{"compound": "the (31-42) twin boundary in WC-type TaN", "method": "r2SCAN", "remark": "not checked against measurements; a lower structure may exist", "W_sep (to plain, relaxed crystal faces) [J/m²]": 3.52}
{"compound": "NbSi2", "space_group": "P6222, no. 180", "system": "random distribution of Nb on the Si sublattice, Si-site fraction 18%, overall site fraction 12.2/100, no phonons, direction-averaged", "method": "r²SCAN + Kubo-Greenwood on PBEsol geometries", "remark": "not checked against measurements", "residual (zero-temperature) resistivity [uOhm cm]": 200, "residual resistivity per unit defect concentration [μΩ cm per % of sites]": 16}
{"compound": "non-crystalline In–Ga–Zn oxide with [In]:[Ga]:[Zn] = 4:2:3", "system": "Zn atom (bonded to 4 O at 1.90 to 2.04 Å), quenched, defect-free, sample ID 6", "method": "HSE06 on r²SCAN geometries", "remark": "such values missed their lab check; a learned potential made the glass", "⁶⁷Zn NMR quadrupolar coupling parameter C_Q [MHz]": 19.3}
{"compound": "adlayer of CH on the Si-terminated (111) surface of NiSi2", "system": "periodic surface cell of 1.15 square nanometres", "method": "RPBE//rev-vdW-DF2", "remark": "not checked against measurements; the surface itself rearranges; may be far too high, as forms that rebuild the surface were set aside", "integral formation energy per adsorbate at 7.8 nm⁻², CH4(g)/H2(g) references [eV]": 2.00}
{"compound": "the aqueous cleavage of the Si-O bond of Si(OH)2-O in the ring Si(OH)2O(Si(OH)2O)3 (a cluster model of SiO2) by acid hydrolysis with H3O⁺", "system": "3 further explicit waters, etchant at 1 mol/L, associative path", "method": "PBE0-D3(BJ)/SMD//B3LYP-D4", "remark": "this method missed its lab check; probably too high, as the hydronium must stay beside the bond", "G_rel of the reactant complex (RC) at 25 °C, with the infinitely separated reactants set to zero [kJ/mol]": 7.0, "relative Gibbs energy of intermediate 1 (adduct, 25 °C, separated reactants = 0) [kJ/mol]": 68.1, "ΔG(IM2) relative to isolated reactants (adduct, T = 25 °C) [kJ/mol]": 80.2, "G(TS3, Si-O breaking + H transfer) − G(separated reactants) at 25 °C [kJ/mol]": 84.1, "ΔG(separated reactants → product complex) at 25 °C [kJ/mol]": 30.0}
{"compound": "Zn on W's site in free-standing monolayer 2H-WS2", "method": "r²SCAN+rVV10 + SOC", "remark": "such values missed their lab check", "double acceptor level (-/2-) above Ev [eV]": 1.97, "double acceptor level (-/2-) below Ec [eV]": -0.26, "vacuum-aligned ε(-1/-2) [eV]": -3.75}
{"compound": "HfO2/Ge(001) interface", "system": "Hf atom (bonded to 8 O at 2.10 to 2.38 Å; 5.0 Å into the amorphous HfO2 from the interface) in a stack", "method": "PBEsol ΔSCF on HSE06 geometries", "remark": "atoms' shifts narrowly missed their lab check; one small model of the interface; the frozen core made Hf's shifts 21% too large in test molecules", "Hf 4f chemical shift from the average binding energy in the bulk-like region of the amorphous HfO2 [eV]": 0.34, "Hf 4f binding-energy shift in the initial-state approximation, referenced to the mean line inside the amorphous HfO2 layer [eV]": 0.42, "final-state part of the Hf 4f CLS (vs. a-HfO2 interior mean) [eV]": -0.08}
{"compound": "fluorinated monoclinic ZrO2(-111), with 18.0 F per nm²", "system": "ligand transfer F* + BCl3 → Cl* + BFCl2, which hands Cl to a top Zr atom (originally bonded to 5 F and 3 O), 1.33 nm² cell", "method": "rev-vdW-DF2//r²SCAN+rVV10", "remark": "r2SCAN+rVV10 missed its lab check on barriers; a higher saddle may lie on the way; includes a rearrangement after desorption; the starting site has a lower form; the surface is metastable, as it has a lower form", "overall activation energy with desorption included, taken as the largest climb from any state to a later one [eV]": 0.54}
{"compound": "gaseous AlBr3(C2H4)", "system": "name: tribromo(ethylene)aluminium", "method": "binary-encounter-Bethe (BEB) theory on Hartree-Fock orbitals with an ωB97M-V threshold", "remark": "not checked against measurements", "100 eV total electron ionisation (EI) cross-section [Å²]": 17.9, "200 eV total electron ionisation (EI) cross-section [Å²]": 13.5, "500 eV total electron ionisation (EI) cross-section [Å²]": 7.61, "1000 eV total electron ionisation (EI) cross-section [Å²]": 4.53}
{"compound": "wet-etch reaction in which liquid water breaks the Si-Si bond of silicon modeled as a Si(SiH3)3-SiH3 cluster", "system": "3 additional explicit water molecules, pure water, direct pathway without an adduct", "method": "ωB97M-V/C-PCM//B3LYP-D4", "remark": "this method missed its lab check", "G_rel of the reactant complex (RC) at 25 °C, with the infinitely separated reactants set to zero [kJ/mol]": 26.4, "G_rel of TS1 (Si-O formation, Si-Si scission, H transfer, T = 25 °C, isolated reactants as zero) [kJ/mol]": 168.0, "ΔG of the intermediate vs. separated reactants (bond broken, new group bound to the center, 25 °C) [kJ/mol]": 155.5, "ΔG(separated reactants → product complex) at 25 °C [kJ/mol]": -18.0}
{"compound": "(10-14)-oriented FeCl2 surface", "system": "reaction Fe* + 2 Cl* + 2 PMe3(g) → Fe vacancy + FeCl2(PMe3)2(g) at a top Fe atom (originally bonded to 5 Cl), in-plane supercell area: 1.50 nm2", "method": "RPBE//r²SCAN+rVV10", "remark": "not checked against measurements; includes a rearrangement of the surface; its electronic state is in doubt; the vacancy's form may be peculiar to r2SCAN+rVV10", "net reaction energy per atom removed [eV]": -1.66}
{"compound": "Ga2O3 (amorphous)", "system": "O atom (bonded to 4 Ga at 1.87 to 2.32 Å), quenched, defect-free, sample ID 4", "method": "LAK on r²SCAN geometries", "remark": "such values missed their lab check; a learned potential made the glass", "C_Q (e²qQ/h) of ¹⁷O [MHz]": 3.54}